With PBEsol, we obtain for ordered Mn-for-W substitution (1 per 16 W sites) in W in Im-3m (W15Mn (Pm-3m), neutral cell, [100] uniaxial tension with lateral and shear stresses relaxed) (remark: not checked against measurements; may be of another magnetic state; earlier instabilities weren't tested) an ideal strength in tension (first peak of the true stress vs. strain curve) of 26.7 GPa, a nominal tensile strain at the stress maximum of 12.5 % and a change in ideal tensile strength relative to the pure host of -10.6 %.
With r²SCAN ΔSCF on r²SCAN+rVV10 geometries, we obtain for a surface O atom (bonded to 2 Zr, and to Zr of the adsorbate; 0.3 Å below the adsorbate-free surface's top heavy atom) beside the adsorbed product of the step O-H* + (O)2Zr(NMe2)2* → (O)3Zr(NMe2)* + HNMe2 (earlier: Zr(NMe2)4 binds at O-H and loses NMe2 as HNMe2, then the grafted group loses NMe2 as HNMe2 to another O-H) on hydroxylated monoclinic ZrO2(-111), with 4.5 bridging OH per nm² (coverage 0.75 per nm²) (remark: its lab check passed, but had no case like this; the product may have lower forms) an O 1s binding energy (referenced to the vacuum level of the adsorbate-free surface, calibrated to one measured line) of 534.43 eV, an O 1s CLS relative to the substrate component of -0.23 eV, an O 1s XPS shift due to initial-state effects, measured from the substrate's own peak of -0.23 eV and an O 1s core-level shift from the substrate line (final-state part only) of 0.00 eV.